Cu$_{16}$Au$_3$AgHf$_4$ [P$\bar{4}$3m] | GAM (remark: doubtful: it includes the strain energy of another functional's geometry) | mixing energy relative to HfAuCu$_4$ and HfAgCu$_4$ in the F$\bar{4}$3m structure: -0.459 meV/atom
Hf2AgAuCu8 [P-4m2] | GAM (remark: doubtful: it includes the strain energy of another functional's geometry) | mixing energy relative to HfAuCu$_4$ and HfAgCu$_4$ in the F$\bar{4}$3m structure: -0.542 meV/atom